crystal, symmetry, system, functional, strain energy per atom [meV/atom], σ_uniaxial (tensile > 0) [GPa]
trigonal AlPbO3, #162, uniaxially strained by +1% along [11-20], r2SCAN meta-GGA, 0.801, 1.723